DFT results

WC predicts that Hg_In (12-fold site) in In2Au2Sn3 [I4mm] (1 in 10) (remark: doubtful: it includes the strain energy of another functional's geometry) has an energy of substitution of -0.13 eV. BEEF-vdW gives Zr_Nb in ordered NbGa1.5Al1.5 [P-4m2] (1 in 8) (remark: doubtful) an energy of substitution of -0.35 eV. HSE06 gives Cl_Te in Zr6RuTe2 [P31m] (1 in 6) an energy of substitution of 1.90 eV. PET-OMat-S (machine-learned potential) gives Cl substituting for S in CdHg2SSe2 [Cm] (1 in 6) an energy of substitution of -0.86 eV. r²SCAN predicts that Ta substituting for Ca (next to 6 Ge) in CaInGe [P63/mmc] (1 in 12) has an energy of substitution of 3.89 eV. PET-OMAD-S (machine-learned potential) predicts that Zr_Sc in YScAl4 [F-43m] (1 in 8) has an energy of substitution of -0.09 eV. r²SCAN predicts that As substituting for Si (6-fold site) in Hf2Ni12Si7 [P-3] (1 in 14) has an energy of substitution of 0.41 eV. r²SCAN+rVV10 gives Ni_Co in LaCoC2 [Amm2] (1 in 8) an energy of substitution of -0.39 eV.